{"formula": "MgZn3S2Se2", "sg": "R3m", "case": "uniaxially strained by +1% along [0001]", "xc": "LDA", "strain energy per atom [meV/atom]": 0.694, "σ (uniaxial, tension positive) [GPa]": 1.065}
{"formula": "Be2Zn3S3Te2", "sg": "R3m", "xc": "PBEsol", "E_form [eV atom⁻¹]": -0.60}
{"formula": "Mg2BrI3", "sg": "Pm", "case": "+1.5% uniaxial strain along [010]", "xc": "r2SCAN+D3(BJ)", "lowest zone-center optical phonon frequency (negative if imaginary) [cm^-1]": 65.46}
{"formula": "PdNiGe", "sg": "P4/nmm", "xc": "rMS-RPBEl", "volume [Å3/atom]": 13.4}
{"formula": "Rb3La3S3Te2Se", "sg": "Cm", "xc": "PBEsol", "directional harmonic mean hole mass ⟨1/m_h*⟩⁻¹ [m_0]": 0.673, "arithmetic mean of the Voigt and Reuss shear moduli [GPa]": 19.10, "VRH-averaged elastic modulus E [GPa]": 48.20, "Poisson's ratio (Hill)": 0.262, "polycrystalline P-wave velocity [km/s]": 3.595}
{"formula": "PdSi", "sg": "P4/nmm", "xc": "HSE06", "E_form [eV atom⁻¹]": -0.61, "expt.": "PdSi (Pnma): formation enthalpy = -54 kJ/mol"}
{"formula": "KNa2LaI6", "sg": "R3", "xc": "r2SCAN", "volume [Å3/atom]": 43.6}
{"formula": "BaNiIn", "sg": "P6_3/mmc", "xc": "r2SCAN+rVV10", "E_form [eV atom⁻¹]": -0.15}
{"formula": "Fe2Pd5Pt", "sg": "I4/mmm", "xc": "PBEsol", "near-Fermi-level density of states (DOS, window half-width ≈ 0.4 eV) [states/eV per atom]": 1.037, "spin polarisation in the vicinity of the Fermi level [%]": -47.54, "arithmetic mean of the Voigt and Reuss shear moduli [GPa]": 80.59, "VRH-averaged elastic modulus E [GPa]": 214.3, "highest Γ-point phonon frequency of the simulation cell [cm^-1]": 261.3, "largest single-site spin moment (m_max) [μB]": 3.300}
{"formula": "Co2Zn2Ge", "sg": "P-3m1", "case": "-0.8% uniaxial strain along [11-20]", "xc": "MACE-MPA-0 (machine-learned potential)", "strain energy per atom [meV/atom]": 0.376, "σ (uniaxial, tension positive) [GPa]": -1.083}
{"formula": "Zn3Se2Te", "sg": "Imm2", "xc": "HSE06", "volume [Å3/atom]": 25.0}
{"formula": "La3LuS4F4", "sg": "Imm2", "xc": "LDA", "remark": "doubtful: it includes the strain energy of another functional's geometry", "formation energy referenced to the P63/mmc phases of LaSF and LuSF [meV/atom]": 20.93}
{"formula": "LaZn4Pd", "sg": "F-43m", "xc": "HISS", "remark": "without LO-TO splitting", "ω_max(Γ) [cm^-1]": 232}
{"formula": "Sn4GeTe5", "sg": "I4", "xc": "PET-OMat-S (machine-learned potential)", "remark": "doubtful: the cells may differ in a second way, such as a distortion that only some of them made, so their differences needn't come from the stated change; without LO-TO splitting", "ω_max(Γ) [cm^-1]": 135}
{"formula": "Hf2VCN2", "sg": "Cm", "case": "at the lattice parameters of Nb2VCN2", "xc": "PBEsol+DMFT", "maximum PM-phase persistent d-shell moment [μB]": 0.282, "largest instantaneous d-shell magnetic moment [μB]": 1.704, "quasiparticle mass enhancement": 1.157}
{"formula": "Ta2Nb2Ru", "sg": "I4/mmm", "xc": "MACE-MPA-0 (machine-learned potential)", "single-crystal elastic constant C44 [GPa]": 65.37, "Poisson's ratio (Hill)": 0.362, "polycrystalline P-wave velocity [km/s]": 5.293, "transverse sound velocity v_t of the polycrystalline aggregate [km/s]": 2.462, "elastic Debye temperature θ_D [K]": 319.2}